Computed values

EAM (force field) predicts that Co3Ni7 (C2/m) has a minimum optical phonon frequency ω_min at the Γ point (imaginary modes negative) of 110.2 cm^-1.
r2SCAN gives KNaAl2Ge2 (P4mm, no. 99) (at 6 GPa) a minimum optical phonon frequency ω_min at the Γ point (imaginary modes negative) of 86.32 cm^-1.
PBEsol gives Nb3Ru5Ir4 (Pmmm) a minimum optical phonon frequency ω_min at the Γ point (imaginary modes negative) of 97.71 cm^-1.
r2SCAN gives Hf2MnCo3 (R-3m, no. 166) (remark: doubtful) a minimum optical phonon frequency ω_min at the Γ point (imaginary modes negative) of 120.7 cm^-1.
PET-MAD-S 1.6 (machine-learned potential) predicts that AgAl6Sn (P4/mmm, no. 123) has a minimum optical phonon frequency ω_min at the Γ point (imaginary modes negative) of 57.47 cm^-1.
MACE-MPA-0 (machine-learned potential) gives TaO2 (I41/a) (+3% shear strain between [110] and [001]) a minimum optical phonon frequency ω_min at the Γ point (imaginary modes negative) of 52.59 cm^-1.
MACE-MPA-0+D3(BJ) (machine-learned potential) predicts that Cs2NpCl6 (Fm-3m, no. 225) has a minimum optical phonon frequency ω_min at the Γ point (imaginary modes negative) of 44.01 cm^-1.
PET-OMat-S (machine-learned potential) predicts that Fe4O5 (I4/m, no. 87) has a minimum optical phonon frequency ω_min at the Γ point (imaginary modes negative) of -991.5 cm^-1.
PBEsol gives SnPtS4 (I41md) a minimum optical phonon frequency ω_min at the Γ point (imaginary modes negative) of -128.7 cm^-1.
SevenNet-l3i5 (machine-learned potential) predicts that TaNbBi2P2 (Pm, no. 6) (remark: doubtful: it relaxed to a cell whose proportions differ from the given one's by over 8%) has a minimum optical phonon frequency ω_min at the Γ point (imaginary modes negative) of 27.80 cm^-1.
HSE06 predicts that Mn2AlZn (P4/mmm, no. 123) (remark: doubtful) has a minimum optical phonon frequency ω_min at the Γ point (imaginary modes negative) of 153.6 cm^-1.
SevenNet-l3i5 (machine-learned potential) predicts that CuGe4Se5 (Immm, no. 71) has a minimum optical phonon frequency ω_min at the Γ point (imaginary modes negative) of -75.60 cm^-1.
MACE-MPA-0 (machine-learned potential) gives Zr3Ge4 (Cmcm, no. 63) a minimum optical phonon frequency ω_min at the Γ point (imaginary modes negative) of 51.86 cm^-1.
PBEsol gives CuCNTe (P63mc) a minimum optical phonon frequency ω_min at the Γ point (imaginary modes negative) of 25.72 cm^-1, a mean clamped-ion dielectric constant of 5.421, a strong-absorption edge at α = 10 × 10⁴ cm⁻¹ of 2.702 eV, a spectral reflectance at 589 nm of 21.55 %, a refractive index at 589 nm of 2.705 and an optical constant k at λ = 589 nm of 0.257.
PET-OMat-S (machine-learned potential) predicts that Zr4RhCo (I422) has a minimum optical phonon frequency ω_min at the Γ point (imaginary modes negative) of 86.90 cm^-1.
SevenNet-0 (machine-learned potential) gives Ca4PbO5 (I4, no. 79) a minimum optical phonon frequency ω_min at the Γ point (imaginary modes negative) of 80.37 cm^-1.